Calculated properties

| Crystal | Space group | System | Theory | Remark | ΔEB(Cu 2p) relative to the perfect crystal [eV] | Cu 2p BE shift due to initial-state effects, relative to the perfect lattice [eV] | Screening contribution to the Cu 2p binding-energy shift with respect to the pristine crystal [eV] |
|---|---|---|---|---|---|---|---|
| Cu₂O | Pn-3m, cubic | vacancy-hydrogen pair (V_{O}–Hᵢ), charge +1, atom: Cu with 1 H at 1.62 Å and 1 O at 1.90 Å, 1.6 Å from the defect | r2SCAN ΔSCF | such values missed their lab check, which had only other elements; the H fills the vacancy | 1.05 | 0.97 | 0.08 |